First-principles data

* hydroxylated α-cristobalite SiO2(101) (single silanols, 4.9 OH/nm²), band of the antisymmetric deformation of CH3 bonded to O (mixed with the antisymmetric deformation of CH3 bonded to C; 2 modes per cell) at the reacting site after the step O-H* + Hf(MeCp)2Me(OMe) → O-Hf(MeCp)2(OMe)* + CH4, 1.6 nm² cell: PBEsol (remark: not checked against measurements; the product may have lower forms; rough, from few k-points) sum of the two in-plane components of the infrared intensity per cell 5.0 km/mol
* (2×1) Si(001) with H termination everywhere else, band of the wag of GeH2 bonded to two Si (mixed with the twist of GeH2 bonded to two Si; one mode per cell) at the reacting site before the step Cl* + H* → HCl(g) (with one atom from each of two neighbouring top atoms that aren't dimerised (GeH-Cl and GeH-H); each site atom also has an outer H), 2.4 nm² cell: PBEsol (remark: not checked against measurements; rough, from few k-points) sum of the two in-plane components of the infrared intensity per cell 35 km/mol